1. glassy InGaZnO4, In atom (bonded to 5 O; 3.72 Å from the defect) at an O vacancy holding one H (charge -1; as H on metal; the missing O was bonded to 1 Ga and 3 Zn; nearest metals Zn at 1.8 Å, Zn at 1.9 Å, Zn at 2.0 Å, Ga at 3.0 Å and In at 3.3 Å): r²SCAN (remark: such values missed their lab check, which had only other elements; a learned potential made the glass; it may ionize in a larger cell; metals trap two of the electrons, and in HSE06 such forms are almost never as stable as charge +1; the sign means little, as η is near 1) ¹¹⁵In quadrupolar coupling constant C_Q 314 MHz, asymmetry parameter of the nuclear quadrupole interaction 0.90